Calculated properties

Task: estimate the HISS result for Ga at a substitutional site neighboring Se at a substitutional site (GaSi–SeSi) in c-Si (net spin moment: 0 μB for charge +1, 1 μB for charge 0) (remark: such values missed their lab check).
Answer: emission width at 0 K (electron capture at charge +1) 0.06 eV and emission width at 0 K (hole capture at charge 0) 0.08 eV

Task: estimate the rev-vdW-DF2 result for an ordered monolayer of the carboxylic acid C7H6O2 (R-COOH → RCOO* + ½ H2, R = phenyl) on clean NiAl(110) (molecular coverage 4.33 nm⁻², 2 per periodic cell) (remark: this kind of calculation missed its lab check).
Answer: monolayer thickness (from the uncoated surface's top atom to the molecules', not counting H) 6.8 Å

Q: What does RPBE//rev-vdW-DF2 give for CH₃OH* → CH₃O* + H* on acac-precovered Ir(111) (3.1 acac/nm²) (1.61 nm² cell, acac: acetylacetonate) (remark: the layer has a lower arrangement that the search missed; the layer rearranges into a higher form than its reference, and a lower one may exist; the search may have missed a lower arrangement of the layer; it binds differently on the clean surface; the clean surface's cell may differ in width)?
A: The energy of the transition state less that on the clean surface, both relative to the gas is 0.72 eV.

Q: What does r2SCAN+rVV10 give for the band of the O-H stretch of weakly hydrogen-bonded OH bonded to three La (the lower in wavenumber of 2 such; one mode per cell) at the reacting site before the step O-HfCl3* + H2O → O-HfCl2(OH)* + HCl (earlier: HfCl4 binds at O-H and loses Cl as HCl) on hydroxylated hexagonal La₂O₃(0001) surface with 10.0 OH/nm² (slab model with a cell area of 1.2 nm²) (remark: such values missed their lab check in r2SCAN+rVV10; one of several forms of this termination; rough for a hydrogen-bonded group)?
A: The anharmonic wavenumber (Morse estimate) is 3481 cm-1.

Task: estimate the PBEsol ΔSCF on r2SCAN+rVV10 geometries result for a C atom (bonded to 2 H, C and Al; C-C 1.54 Å, C-Al 1.98 Å) of intact adsorbed AlEt3 on clean (1̄11)-oriented monoclinic ZrO₂ surface (adsorption density 0.75 nm⁻²) (remark: its lab check passed, but had no case like this).
Answer: core-level C 1s binding energy (from the vacuum level of the adsorbate-free surface, calibrated to one measured line) 288.13 eV

Task: estimate the r²SCAN result for a regular Si-O bond near the Si₄O₅N₂/Si(001) interface (1.4 Å into the amorphous Si4O5N2 from interface 1, total charge 0, reaction: among the atoms of Si-O + H2, a step that breaks H-H and forms Si-H and O-H) (remark: one path at one site in one model; a more direct path may be much lower; the products have a lower arrangement; only H's modes are counted; not checked against measurements).
Answer: zero-point correction to the forward barrier (with hydrogen) 0.098 eV, zero-point correction to the forward barrier (with deuterium) 0.069 eV, zero-point correction to the reverse barrier (with hydrogen) -0.135 eV, zero-point correction to the reverse barrier (with deuterium) -0.096 eV, zero-point correction to the reaction energy (with hydrogen) 0.233 eV and zero-point correction to the reaction energy (with deuterium) 0.165 eV

Task: estimate the rev-vdW-DF2 on r2SCAN+rVV10 geometries result for the reaction W-O + NH3 → W-NH2 + H-O of one molecule with one W-O bond in non-crystalline WO₃ (scission of a representative 1.93 Å bond, with 6 O around the attacked tungsten and 2 W subtending 109° at the leaving oxygen) (remark: barely checked against measurements; a learned potential made the glass; its cells are open ones, with large voids; probably about 0.2 eV too low, to judge by coupled cluster on molecules; the search is unsure in glasses with a metal; the attacked bond doesn't fully break).
Answer: transition-state energy (relative to the free gas and the empty glass) 0.62 eV and activation barrier (from the molecule's lowest state beside the bond) 1.36 eV

Task: estimate the LDA on r2SCAN+rVV10 geometries result for a wurtzite Al₀.₆₇Sc₀.₃₃N(0001) capacitor with short-circuited Mo(110) electrodes (8 cation planes thick, ordered alloy with zigzag chains of the rarer cation, bcc Mo strained to fit the film, single domain, with Si in place of all the outermost cations at its top interface) (remark: not checked against measurements; an interface reacted).
Answer: difference between the polarities in the two interfaces' mean electron barrier (polarized up minus down) 0.45 eV and energy difference between the polarities (polarized up minus down) -0.36 J/m²

Q: What does r2SCAN with half a core hole give for an O atom (of a hydroxyl; neighbours Zn at 2.03 Å (which has 5 O), In at 2.27 Å (6 O), In at 2.36 Å (5 O); H at 0.984 Å; 0.98 Å from the defect) at interstitial H (charge +1; as a hydroxyl; nearest metals Zn at 2.5 Å, Zn at 2.6 Å, Zn at 2.6 Å, In at 2.6 Å and In at 2.8 Å) in amorphous In-Zn mixed oxide with a molar In-to-Zn ratio of 1:1 (remark: such values missed their lab check; a learned potential made the glass)?
A: The shift of the onset of the O K-edge absorption (relative to the same atom without the defect) is 1.94 eV and the shift of the centroid of the O K-edge absorption (relative to the same atom without the defect) is 1.50 eV.

Task: estimate the ωB97M-V/C-PCM//B3LYP-D4 result for HF-mediated Al–Sb bond scission in the AlSb model cluster AlCl₂(H₂O)-SbH₂ in water (3 extra explicit H2O, [etchant] = 1 M, incoming ligand coordinates to the metal first) (remark: this method missed its lab check; the change with temperature is unreliable; the metal has fewer neighbors than in many solids, so may react far more easily than its film; the metal may hold too few waters; ωB97M-V's barriers on metals are below measured ones).
Answer: log10 of the Eyring rate per bond in s⁻¹ (80 °C, 1 mol/L of etchant) 8.0

Q: What does rev-vdW-DF2 give for the band of the torsion of CH3 bonded to N (mixed with the skeletal bend at Hf bonded to three N and two O; 3 modes per cell) at the reacting site after the step O-H* + Hf(NMe2)4 → O-Hf(NMe2)3* + HNMe2 on AlN(101̄0) with 1 ML OH atop surface Al and 1 ML H atop surface N (one per site) (slab model with a cell area of 0.9 nm²) (remark: the product may have lower forms; less sure, as it couples to atoms that were held)?
A: The harmonic wavenumber (intensity-weighted mean) is 314 cm-1.

Task: estimate the r2SCAN+rVV10//rev-vdW-DF2 result for Rh(100) with adsorbed SiF (remark: the same calculation in rev-vdW-DF2 missed its lab check).
Answer: formation energy (against HF(g), SiH4(g) and H2(g)) -4.13 eV